Calculated properties

Calculations on NaMn3Br8 (C2/m) with r²SCAN+U+rVV10 yield a ΔEf of -1.2 eV atom⁻¹.
Calculations on V4WCr (Cmmm) with DFT-r2SCAN yield a ΔEf of 0.0 eV atom⁻¹.
With DFT-r2SCAN, we obtain for Zr5Al2C3 (R-3m) a ΔEf of -0.8 eV atom⁻¹.
Calculations on Y3S4 (R3m) with vdW-DF-cx yield a ΔEf of -2.1 eV atom⁻¹.
Calculations on Zr3AlN (Pm-3m) with DFT-r2SCAN yield a ΔEf of -1.0 eV atom⁻¹.
Calculations on CuAl2Se4 (I-42m) with r²SCAN+rVV10 yield a ΔEf of -0.7 eV atom⁻¹.
Calculations on MgZnTeSe (R3m) with r²SCAN+rVV10 yield a ΔEf of -0.9 eV atom⁻¹.
With r²SCAN+rVV10, we obtain for In2AlP3 (Imm2) a ΔEf of -0.5 eV atom⁻¹.